With LDA, we obtain for wurtzite GaN with As on 8.33% of the anion sites (stress-free, Ga48N44As4 cell, uniform polarization reversal through the layered hexagonal structure) (remark: the same calculation in r2SCAN+rVV10 missed its lab check; real films switch at far lower fields) an intrinsic coercive field from the path's steepest slope (forward) of 39.0 MV/cm and an intrinsic coercive field from the path's steepest slope (backward) of 38.9 MV/cm.